Calculations on GeC2Si5 (space group Amm2) with PBEsol yield a volume per atom of 15 Å³ per atom.